First-principles data

| Compound | Case | Functional | Remark | Result |
|---|---|---|---|---|
| α-quartz SiO2(10-10) with 7.6 vicinal silanols per nm² | band of the bend of OH bonded to Si (mixed with the motion of the slab's own bonds; 10 modes per cell), 1.3 nm² cell | GGA-PBEsol | not checked against measurements; rough, from few k-points | infrared intensity (per cell, summed over both in-plane directions) 800 km/mol |
| clean (100) face of silicon with p(2×2)-ordered buckled dimers | band of the Si-Cl stretch of Cl bonded to Si (mixed with the motion of the slab's own bonds; one mode per cell) at the reacting site after the step MoO2Cl2 → MoO2Cl* + Cl*, 1.2 nm² cell | rev-vdW-DF2 | not checked against measurements; the product may have lower forms | infrared intensity (per cell, field normal to the surface) 11 km/mol |